{"compound": "NaZn4As3", "space_group": "R-3m", "method": "r2SCAN shifted to the HSE06 gap", "RI at 589 nm (polarization ⊥ c)": 4.44, "index of refraction for c-polarized light (589 nm)": 3.97}
{"compound": "K2ThMo3O12", "space_group": "C2/c", "method": "r2SCAN", "band gap pressure coefficient [meV/GPa]": -16.8, "calculated dE_g/d ln V [eV]": 0.64, "calculated logarithmic volume derivative of the minimum direct bandgap [eV]": 0.66, "B [GPa]": 38.2}
{"compound": "tetragonal YSc3Zn4", "space_group": "P4/mmm", "method": "r2SCAN", "N(EF) [per eV per atom]": 0.82}
{"compound": "tetragonal Rb4NbO4", "space_group": "I-4", "method": "r2SCAN+rVV10", "shortest Nb–O distance [Å]": 1.86, "shortest Rb–O distance [Å]": 2.78}
{"compound": "monoclinic Ru(NH3)2(NO)Cl3", "space_group": "P21/c", "method": "r2SCAN+rVV10", "E_f [eV per atom]": -0.65}
{"compound": "cubic MnCoRuGe", "space_group": "F-43m", "method": "r2SCAN", "ε2 at 0.5 eV excluding the intraband (Drude) term": 17, "ε2 at 0.75 eV excluding the intraband (Drude) term": 23, "ε2 at 1 eV excluding the intraband (Drude) term": 18, "ε2 at 1.25 eV excluding the intraband (Drude) term": 16, "ε2 at 1.5 eV excluding the intraband (Drude) term": 18, "ε2 at 2 eV excluding the intraband (Drude) term": 24}
{"compound": "rhombohedral Sc4Ru2PdSn", "space_group": "R-3m", "method": "r2SCAN", "remark": "metallic, and in good metals electrons carry most of the heat", "bulk-to-shear modulus ratio": 3.10, "vl [km s⁻¹]": 5.09, "shear sound velocity [km s⁻¹]": 2.42, "mean acoustic wave velocity [km s⁻¹]": 2.72, "Debye temperature [K]": 309, "theoretical minimum κL [W/(m·K)]": 0.80}
{"compound": "NiFe2Cl8", "space_group": "C2/m", "method": "r2SCAN+U+rVV10", "electron effective mass along [001] [m_0]": 6.8}
{"compound": "monoclinic CaZnP2O7", "space_group": "P21/c", "method": "r2SCAN shifted to the HSE06 gap", "direct absorption onset at α = 1 μm⁻¹ [eV]": 7.54, "calculated absorption onset relative to the band gap [eV]": 0.87, "direct absorption onset at α = 10 μm⁻¹ [eV]": 8.32, "direct optical absorption coefficient α at λ = 589 nm [per μm]": 0.00, "theoretical maximum power conversion efficiency of a 0.5 μm thick solar cell from direct absorption [%]": 0.0}
{"compound": "trigonal Mg2VO3", "space_group": "P-3m1", "method": "HSE06", "calculated Eg [eV]": 3.15}
{"compound": "monoclinic CsCO2F", "space_group": "P21/m", "method": "r2SCAN", "⟨V_Bader⟩(Cs) [Å3]": 36.9, "⟨V_Bader⟩(C) [Å3]": 3.7, "⟨V_Bader⟩(O) [Å3]": 19.3, "⟨V_Bader⟩(F) [Å3]": 17.0}
{"compound": "cubic Ba2CeGeO6", "space_group": "Fm-3m", "method": "r2SCAN shifted to the HSE06 gap", "refractive index extrapolated to infinite wavelength": 2.05, "high-frequency dielectric constant ε∞": 4.22, "refractive index n (λ = 589 nm)": 2.11, "reciprocal dispersive power": 27, "direct absorption onset at α = 1 μm⁻¹ [eV]": 4.14, "calculated absorption onset relative to the band gap [eV]": 0.29}